r²SCAN+rVV10//rev-vdW-DF2 predicts that Ta(CH3CH(CH2)CH3)Cl4 adsorbed on Al-terminated Al3Ta(110) (remark: the same calculation in rev-vdW-DF2 missed its lab check) has a formation energy relative to Ta(s), CH4(g), HCl(g) and H2(g) of -2.65 eV.